Calculated properties

| Compound | Symmetry | System | Theory | Result |
|---|---|---|---|---|
| TiAl | P-6m2 | +1.6% biaxial strain in the (11-20) plane, other dimensions held | PET-OMat-S (machine-learned potential) | E_strained − E_unstrained 6.658 meV atom⁻¹; average in-plane stress (σ_xx + σ_yy)/2 (tensile > 0) 3.885 GPa |
| ordered SrHf0.5Ti0.5O3 | P4/mmm | under 12 GPa | LDA | atomic volume 11.8 Å³ per atom |
| Hf2S2SeTe | P3m1 | - | LDA | atomic volume 22.6 Å³ per atom |
| Rb2Mn2Sb2O7 | Imm2 | - | r2SCAN | magnetic moment 0.61 μ_B/atom |